crystal; system; functional; remark; isotropic ⁶⁹Ga hyperfine coupling a [MHz]; axial ⁶⁹Ga hyperfine coupling b (A∥ = a + 2b) [MHz]
gallium(III) nitride; hydrogen–iron complex (H_i–Fe_Ga), charge +1, spin 5/2, about C3v symmetry, nucleus: Ga with 4 N at 1.90 to 2.01 Å and 1 Fe at 2.65 Å, 2.65 Å from the atom with the most spin, mean of 3 alike; r²SCAN on HSE06 geometries; "the isotropic part lacks core polarization; in a test radical the isotropic part was over 25% off the all-electron value"; 1.43; 0.86